## NbMo2S2Se4 [Cm]
r2SCAN results
average DOS within approximately ±0.2 eV of the Fermi level: 0.372 states/eV per atom

## MnAl [P4/mmm], (101) surface, 8.5 Å film
LDA results
average DOS within approximately ±0.2 eV of the Fermi level: 0.773 states/eV per atom
spin polarization near EF: -44.50 %
largest local spin magnetic moment μ_spin: 3.080 Bohr magnetons

## Mg3ZrPt2 (110) surface [Pmc21], 3.7 Å thick film
PBEsol results
average DOS within approximately ±0.2 eV of the Fermi level: 0.562 states/eV per atom

## Hf4Ru5Sn (110) surface [P4/mmm], 9.1 Å thick film
LDA results
remark: doubtful
average DOS within approximately ±0.2 eV of the Fermi level: 0.630 states/eV per atom

## ZrAuGa [P-6m2], (11-20) surface, 4.3 Å film
optB88-vdW results
average DOS within approximately ±0.2 eV of the Fermi level: 1.276 states/eV per atom

## Tl2CrF6 (10-11) surface [P-3m1], 10.4 Å thick film
WC results
average DOS within approximately ±0.2 eV of the Fermi level: 0.735 states/eV per atom
spin polarization near EF: 100 %
largest local spin magnetic moment μ_spin: 1.938 Bohr magnetons

## Ru4Ir4Co (100) surface [I4/mmm], 8.0 Å thick film
vdW-DF-cx results
average DOS within approximately ±0.2 eV of the Fermi level: 1.384 states/eV per atom
spin polarization near EF: -7.08 %
largest local spin magnetic moment μ_spin: 0.825 Bohr magnetons

## CaRuSn, (100) thin film, ~9 Å thick, indexed on the ordered crystal's axes
LDA results
average DOS within approximately ±0.2 eV of the Fermi level: 0.703 states/eV per atom

## NiCu4 (110) surface [I4/m], 11.9 Å thick film
LDA results
average DOS within approximately ±0.2 eV of the Fermi level: 0.423 states/eV per atom

## CaPtZn3, (110) thin film, t_film ≈ 10 Å, surface ∥ parent {112}_tet, Li replacing the outermost Ca
HSE06 results
average DOS within approximately ±0.2 eV of the Fermi level: 0.301 states/eV per atom

## Zr2Co2Al (010) surface [Immm], 7.8 Å thick film
r2SCAN results
average DOS within approximately ±0.2 eV of the Fermi level: 0.659 states/eV per atom

## YPt2Al (10-10) surface [P63/mmc], 7.5 Å thick film
MVS results
remark: doubtful
average DOS within approximately ±0.2 eV of the Fermi level: 0.513 states/eV per atom

## CaLa4Te5 [I4/mmm], (110) surface, 12.7 Å film
PBEsol results
average DOS within approximately ±0.2 eV of the Fermi level: 0.636 states/eV per atom

## Co2PtNi2, (10-11) thin film, ~9 Å thick, indexed on the ordered crystal's axes
LDA results
average DOS within approximately ±0.2 eV of the Fermi level: 1.404 states/eV per atom
spin polarization near EF: -70.57 %
largest local spin magnetic moment μ_spin: 1.871 Bohr magnetons

## Co2PdNi6 (001) surface [C2/m], 14.2 Å thick film
LDA results
average DOS within approximately ±0.2 eV of the Fermi level: 1.410 states/eV per atom
spin polarization near EF: -75.27 %
largest local spin magnetic moment μ_spin: 1.695 Bohr magnetons

## VPd, (001) thin film, approx. thickness 12 Å, Co instead of the outermost Pd
HSE06 results
average DOS within approximately ±0.2 eV of the Fermi level: 0.962 states/eV per atom

## Hf2TiGe2 [P4/mbm]
PBEsol results
average DOS within approximately ±0.2 eV of the Fermi level: 0.835 states/eV per atom
G_VRH: 94.96 GPa
Young's modulus (Voigt–Reuss–Hill average): 233.9 GPa
c11: 267.9 GPa
c12: 78.85 GPa
c13: 97.80 GPa

## YPt2In [P21/m], (010) surface, 10.9 Å film
r2SCAN+SOC results
remark: doubtful
average DOS within approximately ±0.2 eV of the Fermi level: 0.503 states/eV per atom

## NbSe5 [Cmcm], 2D sheet, 2 layers thick
LDA results
average DOS within approximately ±0.2 eV of the Fermi level: 0.322 states/eV per atom

## PrCd2, (10-10) thin film, approx. thickness 9 Å, Pb instead of the outermost Cd
MGGAC results
average DOS within approximately ±0.2 eV of the Fermi level: 0.807 states/eV per atom
spin polarization near EF: 64.49 %
largest local spin magnetic moment μ_spin: 2.291 Bohr magnetons

## Pd5Sn [C2/m]
PBEsol results
average DOS within approximately ±0.2 eV of the Fermi level: 0.730 states/eV per atom

## YFe2GeP (100) surface [I4mm], 7.7 Å thick film
LDA results
remark: doubtful
average DOS within approximately ±0.2 eV of the Fermi level: 0.904 states/eV per atom
spin polarization near EF: -3.67 %
largest local spin magnetic moment μ_spin: 1.026 Bohr magnetons

## CaY2Cu (110) surface [P4/mmm], 7.4 Å thick film
HSEsol+SOC results
average DOS within approximately ±0.2 eV of the Fermi level: 0.645 states/eV per atom

## Y2Ge3 [Immm]
r2SCAN+SOC results
average DOS within approximately ±0.2 eV of the Fermi level: 0.335 states/eV per atom